1. Hf2InN in R3m: HSE06 (remark: doubtful: it includes the strain energy of another functional's geometry) enthalpy of formation -1.07 eV/atom
2. LaYAl2 in Fm-3m, neutral yttrium on the lanthanum site, 32-atom host supercell, chemical potentials taken from the elemental phases: PBEsol defect formation enthalpy ΔHf -0.05 eV
3. Al in R-3m: HSE06 calculated electronic band gap 0.00 eV; vs lab value: Al (Fm-3m): band gap 0 eV (a metal, no gap)
4. Co2Al3Si in Fd-3m, neutral interstitial carbon, 24-atom host supercell, chemical potentials taken from the elemental phases: r2SCAN defect formation enthalpy ΔHf 2.56 eV
5. Mg2Cd5HgTe8 in Cm, neutral tellurium vacancy (site 4 of 6), simulation box of 32 atoms: r2SCAN calculated largest energy gap near the Fermi level 0.997 eV, calculated E_gap (HOMO-LUMO) 0.997 eV
6. Rb2ReCl6 in Fm-3m: PBEsol (remark: not the ground state) net spin moment 0.33 μB/atom
7. Li2TiTeO6 in R3, manganese dopant on a lithium site (3-fold site), substitution level 1/8: r2SCAN lattice constant a 5.095 Å, lattice parameter c 13.48 Å, average distance from the dopant site to its 3 nearest neighbors 2.033 Å, change in average atomic volume 2.594 %
8. TlInF3 in C2/m: LDA (remark: doubtful: it includes the strain energy of another functional's geometry) enthalpy of formation -2.26 eV/atom
9. Ni2ZrGe2 in P4/nmm, (100) surface plane, 3.8 Å thick layer: r2SCAN ⟨dNN⟩ 2.363 Å, film thickness (nucleus to nucleus) 2.733 Å, minimum interatomic distance 2.271 Å
10. PbPo in Fm-3m, (001) surface plane, 6.6 Å thick layer: rVV10 (remark: doubtful: it includes the strain energy of another functional's geometry) surface energy γ 0.29 J m⁻²
11. TaNb7AsP7 in P2: HSE06 density of electronic states g(E) within roughly 0.4 eV on either side of the Fermi level 0.150 states/eV per atom
12. RuO2 in Pa-3, silver dopant on a ruthenium site, substitution level 1/8: LAK density of electronic states g(E) within roughly 0.4 eV on either side of the Fermi level 0.548 states/eV per atom
13. Ta2Pt in I4/mcm: PBEsol (remark: without LO-TO splitting) highest phonon wavenumber at q = 0 (without LO–TO splitting) 281 cm⁻¹
14. La8PtPd5 in I-4: r2SCAN lattice constant a 9.183 Å, lattice parameter c 9.200 Å
15. MoCr4 in I4/m, (110) surface, 9.1 Å film: r2SCAN+rVV10 (remark: doubtful: it includes the strain energy of another functional's geometry) surface energy γ 3.85 J m⁻²
16. IrCuAl2 in Cmme, Pb substituting for Ir, 25% Pb: r2SCAN density of electronic states g(E) within roughly 0.4 eV on either side of the Fermi level 0.286 states/eV per atom